| compound | symmetry | system | method | mean distance from C to 3 Si neighbours (for the defect's C, 64-site cell, one k-point) [Å] |
|---|---|---|---|---|
| diamond cubic Si | Fd-3m | Ge on Si's site next to interstitial C, charge -1, Cs symmetry | HSE06 at r2SCAN's lattice | 1.780 |